- gas-phase ion-pair formation e⁻ + TiF4(NCMe) → TiF3(NCMe)⁺ + F⁻ + e⁻, NCMe: acetonitrile: r2SCAN-D4//ωB97X-D3(BJ) (remark: not checked against measurements) minimum energy thermochemically required for the reaction at 0 K 8.92 eV